Calculated properties

Within vdW-DF, In substituting for Ge (site 1 of 2) in Al2Ge2O7 (P21/m) (1 in 8) is found to have a computed energy separation between the highest filled and lowest empty states of 0.827 eV.